a-InGaZnO4 at a low density of 4.75 g/cm³, In atom (bonded to 5 O; to 6 O without the defect; 3.20 Å from the defect) at an O vacancy holding two H (charge 0; as two H on metals; the missing O was bonded to 2 In and 1 Zn; nearest metals In at 2.1 Å, In at 2.5 Å, Zn at 2.5 Å, Zn at 2.6 Å and Zn at 3.7 Å) | HSE06 on r2SCAN geometries (remark: such values missed their lab check, which had only other elements; a learned potential made the glass) | ¹¹⁵In nuclear quadrupole coupling constant (C_Q) 114 MHz